Simulation summary

Si2Ti (P6_222, No. 180), C40 phase, pure shear stress on the (0001) plane in the [-12-10] direction by r2SCAN (remark: past the first instability in r2SCAN) → Si–Si distance for the most elongated Si–Si neighbor pair under 27% shear strain 2.767 Å, Si–Si distance for the most elongated Si–Si neighbor pair under 28% shear strain 2.801 Å, Si–Si distance for the most elongated Si–Si neighbor pair under 28.9% shear strain 2.831 Å, Si–Si distance for the most elongated Si–Si neighbor pair under 29.8% shear strain 2.884 Å, Si–Si distance for the most elongated Si–Si neighbor pair under 31.5% shear strain 2.967 Å
NiSi2 (Fm-3m), fluorite-type structure, in tension along [100], other stresses relaxed by r2SCAN (remark: past the first instability in r2SCAN) → spacing of the Si-Si neighbours stretched most by the load at 40% strain in tension 3.769 Å, spacing of the Si-Si neighbours stretched most by the load at 42.5% strain in tension 3.836 Å, spacing of the Si-Si neighbours stretched most by the load at 45% strain in tension 3.903 Å, spacing of the Si-Si neighbours stretched most by the load at 47.5% strain in tension 3.970 Å, spacing of the Si-Si neighbours stretched most by the load at 50% strain in tension 4.038 Å, spacing of the Si-Si neighbours stretched most by the load at 52.5% strain in tension 4.105 Å